Simulation summary

According to DD-r²SCAN, interstitial H paired with interstitial F in α-quartz SiO₂ (total magnetic moment 1 μB for q = +1 and 0 μB for q = 0, metastable configuration at q = +1) has a mass-weighted displacement ΔQ between charge states +1 and 0 of 3.21 amu^½ Å and a maximum atomic displacement between charge states +1 and 0 of 0.26 Å.

According to r2SCAN meta-GGA, interstitial H paired with a vacancy on the Si sublattice in 4H-SiC [P6₃mc, hexagonal] (4H polytype, charge -1, C3v symmetry, local vibrational mode: the highest of 3, mainly a stretch of C-H) (remark: the ground state's spin is unsure) has a fraction of the mode's kinetic energy localized on the defect's H atom of 0.93, a kinetic energy fraction of the mode localized on a C neighbor at 1.10 Å from the defect H of 0.07 and a polar angle θ of the displacement relative to c (defect H) of 0 °.

At the HSE06 ΔSCF on r²SCAN+rVV10 geometries level, a surface Si atom (bonded to H and 2 Si, and to O of the adsorbate; level with the adsorbate-free surface's top heavy atom) beside reacted AlMe2(OiPr) (inserted into a surface Si-Si bond) on dimerized Si(100) (2×1) with a monolayer of H, one on each dimer atom (surface coverage 0.85 nm⁻²) (remark: its lab check passed, but had no case like this; other products may be lower) shows a Si 2p3/2 core ionization energy (relative to the vacuum level of the surface with no adsorbate, calibrated using one experimental peak) of 105.36 eV and a silicon 2p3/2 core-electron binding energy shift (ΔCEBE) from the same level in the substrate of 1.45 eV.

According to rev-vdW-DF2//r²SCAN+rVV10, XeF2 adsorbed on fluorinated rutile TiO2(110), with 5.2 terminal F and 5.2 bridging F per nm² (coverage 0.87 per nm², intact) (remark: not checked against measurements; depends on the slab's thickness; the surface is metastable, as it has a lower form) has an adsorption energy E_ads (negative = exothermic) of -0.22 eV.

At the transition-state theory on rev-vdW-DF2//r²SCAN+rVV10 level, bis(ethylcyclopentadienyl)ruthenium adsorbed on a full inhibitor layer of butylphosphonic acid (bound by BuPO3H2 + OH* → PC4H10O3* + H2O; 4.5 per nm²), less one molecule per cell, on hydroxylated m-ZrO₂(-111) slab carrying 4.5 bridging OH per nm² (10 Pa gas pressure, 1.33 nm² cell) (remark: not checked against measurements; the reference layer relaxed to a lower form; with estimated vibrations) shows a log10 θeq of the intact molecule at 250 °C, neglecting reactions of -6.6.

At the CCSD(T)//ωB97X-D3(BJ) level, the gas-phase dissociation SiH3(OPh) → SiH3 + OPh (remark: not checked against measurements) shows a bond dissociation energy (BDE) at 0 K of 3.99 eV.

At the rev-vdW-DF2 level, H in a subsurface interstitial site of stepped Mo(321) (least tightly bound of 6 adsorbed H per cell (10.8 per nm²), incorporated at its most favorable site 2.15 to 4.3 Å into the slab, with the others kept on the surface) shows a greatest distance moved by a host atom under the combined influence of the cell's H atoms of 0.16 Å and a host deformation energy E_def (per cell, all H atoms combined) of 0.42 eV.

At the r2SCAN meta-GGA level, SiGe (F-43m) with B on 0.926% of the Si sites (2.2×10²⁰ cm⁻³) (ordered alloy, periodic array of neutral dopants, at the undoped r2SCAN lattice, no spin-orbit coupling) (remark: not checked against measurements) shows a Fermi velocity relative to that of the undoped band, corrected for supercell zone folding of 1, an unfolded spectral weight at the Fermi level of 99 %, a relative B weight in the band's Fermi-surface states of 0.7 % and a projected weight of the undoped band on the atom to be replaced, at the Fermi surface of 0.4 %.

At the RPBE level, the Σ29 (423)[11-2] symmetric tilt grain boundary in CsCl-type RhAl (remark: not checked against measurements) shows a grain boundary energy per unit area of 1.364 J/m^2.

At the ωB97X-D3(BJ) level, gaseous ReO(OH)⁺ (quartet, cation of: hydroxooxorhenium) shows a shortest central atom–ligand distance d(Re–O) of 1.651 Å, a maximum Re–O distance (central atom to ligand) of 1.810 Å and a θ_O-Re-O of 141 °.

According to rev-vdW-DF2, CH₃CNHCH adsorbed on the Ir(111) surface has a d(C_ads–Ir_surf), shortest of 1.96 Å, an intra-adsorbate C–H bond length of 1.10 Å, a maximum C-N bond length within the adsorbate of 1.43 Å, an intra-adsorbate N–H bond length of 1.02 Å and a C-C bond length of the adsorbed species of 1.49 Å.

At the ωB97M-V/SMD//B3LYP-D4 level, HF₂⁻-mediated Si–Sn bond scission in the SiGeSn model cluster Si(OH)₃-SnH₃ in water (associative pathway, 3 additional explicit waters, etchant concentration 1 mol/L) (remark: this method missed its lab check; the change with temperature is unreliable) shows a ΔG‡ at 80 °C (maximum rise in G from the reactants or any prior minimum) of 49.6 kJ mol⁻¹ and a per-bond log10 TST rate (rate in s⁻¹) for 1 M etchant at T = 80 °C of 5.5.

At the HSE06 ΔSCF on r²SCAN+rVV10 geometries level, a surface O atom (bonded to 5 Al; 2.2 Å below the adsorbate-free surface's top heavy atom; one of 2 alike) beside reacted CF3COOH (split into C2F3O2 (on Al) and H (on O)) on bare α-Al2O3(0001) (coverage 0.73 per nm²) (remark: its lab check passed, but had no case like this; other products may be lower) shows an O 1s core ionization energy (relative to the vacuum level of the surface with no adsorbate, calibrated using one experimental peak) of 535.65 eV and an oxygen 1s core-electron binding energy shift (ΔCEBE) from the same level in the substrate of 0.42 eV.

According to rev-vdW-DF2 on r²SCAN+rVV10 geometries, single W atom on freestanding 1T-PtSe₂ monolayer with two Se vacancies at nearest sites on opposite faces (remark: the same calculation in r2SCAN+rVV10 missed its lab check; a lower state that displaces an atom of the sheet isn't counted) has an E_ads at the most favorable site, referenced to the isolated atom, positive for binding of 6.52 eV.

According to r2SCAN meta-GGA, an O atom (bonded to 4 In; 2.49 Å from the defect) at an O vacancy (charge +2; the missing O was bonded to 4 In; nearest metals In at 2.3 Å, In at 2.4 Å, In at 2.5 Å, In at 2.6 Å and In at 3.6 Å) in non-crystalline In–Ga–Zn oxide with [In]:[Ga]:[Zn] = 3:1:1 (remark: not checked against measurements; a learned potential made the glass; without the cell's charged background, about 0.2 eV higher per unit of positive charge; with the core hole its sign may differ) has an initial-state O 1s core-level binding energy shift relative to the O average in the defect-free film of 0.21 eV and an O 1s BE shift (initial state only, same atom, defective minus pristine) of 0.53 eV.

At the r²SCAN-D4/SMD//B3LYP-D4 level, wet-chemical Ge-H bond oxidation by aqueous H₂O₂ in a GeH(SiH₃)(OH)-H cluster representing SiGe (microsolvated by 3 additional waters, 1 mol/L etchant, concerted oxidation) (remark: this method missed its lab check) shows a Gibbs free energy of association of the separated reactants into the reactant complex at 25 °C of 16.6 kJ mol⁻¹, a G(TS) − G(separated reactants) at 25 °C for the step that forms Ge–O and H–O, breaks Ge–H and O–O and transfers 4 H of 82.9 kJ mol⁻¹ and a free energy of the product complex with respect to the isolated reactants at 25 °C of -365.6 kJ mol⁻¹.